First-principles data

formula & system & method & remark & result \\
\hline
Ga$_{2}$O$_{3}$ in the amorphous state & Ga atom (bonded to 4 O; 2.70 Å from the defect) at interstitial H (charge -1; as a hydroxyl; nearest metals Ga at 2.5 Å, Ga at 2.5 Å, Ga at 2.7 Å, Ga at 3.2 Å and Ga at 3.2 Å) & LAK on r2SCAN geometries & such values missed their lab check; a learned potential made the glass; metals trap two of the electrons & ⁷¹Ga C_Q 19.0 MHz \\
amorphous indium gallium zinc oxide with an atomic ratio of In:Ga:Zn = 2:3:1 & Ga atom (bonded to 4 O at 1.80 to 1.91 Å) (the lower in coupling of 2 such), defect-free, quenched sample 4 & LAK on r2SCAN geometries & such values missed their lab check; a learned potential made the glass & ⁷¹Ga C_Q -16.6 MHz \\
amorphous oxide of Ga and Zn in the atomic ratio 2:1 & Ga atom (bonded to 4 O; 3.51 Å from the defect) at an O vacancy (charge 0; the missing O was bonded to 2 Ga and 1 Zn; nearest metals Zn at 1.3 Å, Ga at 1.6 Å, Ga at 2.8 Å, Ga at 3.2 Å and Ga at 3.5 Å) & r²SCAN & such values missed their lab check; a learned potential made the glass; includes a lasting rearrangement of the glass & ⁷¹Ga C_Q 28.6 MHz; EFG asymmetry parameter η 0.70 \\
amorphous indium gallium zinc oxide with an atomic ratio of In:Ga:Zn = 1:3:2 & Ga atom (bonded to 4 O; 2.67 Å from the defect) at interstitial H (charge -1; as a hydroxyl; nearest metals Zn at 2.6 Å, Zn at 2.7 Å, Ga at 2.7 Å, In at 2.8 Å and Ga at 2.9 Å) & HSE06 on r2SCAN geometries & such values missed their lab check; a learned potential made the glass; metals trap two of the electrons, and in HSE06 such forms are almost never as stable as charge +1 & ⁷¹Ga C_Q 14.1 MHz \\
amorphous oxide of Ga and Zn in the atomic ratio 1:1 & Ga atom (neighbours O at 1.79, 1.84, 1.85 and 1.90 Å; nearest metal Ga at 3.08 Å; 2.46 Å from the defect) at interstitial H (charge +1; as a hydroxyl; nearest metals Ga at 2.4 Å, Ga at 2.5 Å, Zn at 2.8 Å, Zn at 2.8 Å and Ga at 3.0 Å) & LAK on r2SCAN geometries & such values missed their lab check; a learned potential made the glass; the sign means little, as η is near 1 & ⁷¹Ga C_Q -16.1 MHz; EFG asymmetry parameter η 0.94 \\
amorphous oxide of Ga and Zn in the atomic ratio 1:2 & Ga atom (bonded to 4 O; 2.28 Å from the defect) at interstitial H (charge +1; as a hydroxyl; nearest metals Ga at 2.3 Å, Zn at 2.4 Å, Ga at 2.4 Å, Ga at 2.6 Å and Zn at 2.7 Å) & LAK on r2SCAN geometries & such values missed their lab check; a learned potential made the glass & ⁷¹Ga C_Q 7.4 MHz \\
amorphous oxide of In and Ga in the atomic ratio 1:2 & Ga atom (bonded to 4 O; to 5 O without the defect; 2.47 Å from the defect) at an O vacancy holding one H (charge -1; as H on metal; the missing O was bonded to 3 Ga; nearest metals Ga at 1.9 Å, Ga at 2.2 Å, Ga at 2.5 Å, Ga at 2.5 Å and Ga at 2.9 Å) & HSE06 on r2SCAN geometries & such values missed their lab check; a learned potential made the glass; metals trap two of the electrons, and in HSE06 such forms are almost never as stable as charge +1; includes a lasting rearrangement of the glass & ⁷¹Ga C_Q 30.1 MHz \\
amorphous indium gallium zinc oxide with an atomic ratio of In:Ga:Zn = 1:4:1 & Ga atom (bonded to 4 O; 2.84 Å from the defect) at an O vacancy (charge +2; the missing O was bonded to 2 Ga and 2 Zn; nearest metals Ga at 2.0 Å, Zn at 2.4 Å, Ga at 2.8 Å, Zn at 2.9 Å and Zn at 3.3 Å) & HSE06 on r2SCAN geometries & such values missed their lab check; a learned potential made the glass & ⁷¹Ga C_Q 28.6 MHz \\
amorphous oxide of In and Ga in the atomic ratio 1:1 & Ga atom (neighbours O at 1.82, 1.83 and 1.84 Å; H at 1.64 Å; nearest metal In at 2.97 Å; 1.64 Å from the defect) at an O vacancy holding one H (charge -1; as H on metal; the missing O was bonded to 1 In and 3 Ga; nearest metals In at 1.5 Å, Ga at 1.7 Å, Ga at 2.1 Å, Ga at 2.7 Å and Ga at 3.0 Å) & r²SCAN & such values missed their lab check; a learned potential made the glass; metals trap two of the electrons, and in HSE06 such forms are almost never as stable as charge +1; includes a lasting rearrangement of the glass & ⁷¹Ga C_Q 29.9 MHz; EFG asymmetry parameter η 0.37 \\
amorphous indium gallium zinc oxide with an atomic ratio of In:Ga:Zn = 3:2:1 & Ga atom (bonded to 4 O; 2.74 Å from the defect) at interstitial H (charge +1; as a hydroxyl; nearest metals In at 2.6 Å, In at 2.6 Å, Ga at 2.6 Å, Ga at 2.7 Å and In at 3.0 Å) & LAK on r2SCAN geometries & such values missed their lab check; a learned potential made the glass & ⁷¹Ga C_Q 8.8 MHz \\
amorphous oxide of In and Ga in the atomic ratio 1:5 & Ga atom (neighbours O at 1.90, 1.90, 1.95 and 2.05 Å; H at 1.66 Å; nearest metal Ga at 2.86 Å; 1.66 Å from the defect) at an O vacancy holding two H (charge 0; as two H on metals; the missing O was bonded to 3 Ga; nearest metals Ga at 2.0 Å, Ga at 2.1 Å, Ga at 2.5 Å, Ga at 3.4 Å and In at 3.5 Å) & HSE06 on r2SCAN geometries & such values missed their lab check; a learned potential made the glass; the sign means little, as η is near 1 & ⁷¹Ga C_Q 10.8 MHz; EFG asymmetry parameter η 0.98 \\
InGaZnO$_{4}$ in the amorphous state & Ga atom (bonded to 5 O; 3.92 Å from the defect) at an O vacancy holding one H (charge -1; as H on metal; the missing O was bonded to 3 In and 1 Zn; nearest metals In at 1.7 Å, Zn at 1.7 Å, In at 2.1 Å, In at 2.5 Å and Ga at 3.6 Å) & LAK on r2SCAN geometries & such values missed their lab check; a learned potential made the glass; it may ionize in a larger cell; metals trap two of the electrons, and in HSE06 such forms are almost never as stable as charge +1 & ⁷¹Ga C_Q -13.4 MHz \\
amorphous indium gallium zinc oxide with an atomic ratio of In:Ga:Zn = 2:1:3 & Ga atom (bonded to 5 O; 2.60 Å from the defect) at interstitial H (charge +1; as a hydroxyl; nearest metals In at 2.5 Å, In at 2.6 Å, Ga at 2.6 Å, Zn at 2.7 Å and In at 2.7 Å) & r²SCAN & such values missed their lab check; a learned potential made the glass & ⁷¹Ga C_Q -16.1 MHz; EFG asymmetry parameter η 0.18 \\
amorphous In-Ga-Zn oxide (In:Ga:Zn = 3:1:2) & Ga atom (bonded to 4 O; 3.36 Å from the defect) at an O vacancy holding two H (charge +2; as one H on metal and a hydroxyl; the missing O was bonded to 4 In; nearest metals In at 2.1 Å, In at 2.3 Å, In at 2.3 Å, In at 2.6 Å and Ga at 3.5 Å) & HSE06 on r2SCAN geometries & such values missed their lab check; a learned potential made the glass; the sign means little, as η is near 1 & ⁷¹Ga C_Q 18.7 MHz \\
amorphous oxide of Ga and Zn in the atomic ratio 5:1 & Ga atom (bonded to 5 O; 3.16 Å from the defect) at an O vacancy holding one H (charge -1; as H on metal; the missing O was bonded to 3 Ga; nearest metals Ga at 1.6 Å, Ga at 1.7 Å, Ga at 2.1 Å, Ga at 3.2 Å and Ga at 3.6 Å) & HSE06 on r2SCAN geometries & such values missed their lab check; a learned potential made the glass; metals trap two of the electrons & ⁷¹Ga C_Q 16.2 MHz \\
amorphous indium gallium zinc oxide with an atomic ratio of In:Ga:Zn = 3:1:1 & Ga atom (bonded to 4 O; 3.27 Å from the defect) at interstitial H (charge -1; as H on metal; nearest metals In at 1.9 Å, In at 1.9 Å, Ga at 3.2 Å, Ga at 3.3 Å and Ga at 3.3 Å) & r²SCAN & such values missed their lab check; a learned potential made the glass; usually not the lowest form at this charge; the sign means little, as η is near 1 & ⁷¹Ga C_Q 22.3 MHz; EFG asymmetry parameter η 1 \\
amorphous indium gallium zinc oxide with an atomic ratio of In:Ga:Zn = 1:2:1 & Ga atom (neighbours O at 1.75, 1.79 and 1.83 Å; nearest metal Zn at 2.59 Å; 2.38 Å from the defect) at an O vacancy (charge +2; the missing O was bonded to 2 In and 1 Ga; nearest metals Ga at 2.4 Å, In at 2.4 Å, In at 2.4 Å, Zn at 3.0 Å and In at 3.6 Å) & r²SCAN & such values missed their lab check; a learned potential made the glass & ⁷¹Ga C_Q 55.1 MHz; EFG asymmetry parameter η 0.59 \\
amorphous oxide of In and Ga in the atomic ratio 2:1 & Ga atom (bonded to 5 O at 1.91 to 2.03 Å), defect-free, quenched sample 4 & r2SCAN with semicore states & such values missed their lab check; a learned potential made the glass & ⁷¹Ga C_Q 13.5 MHz \\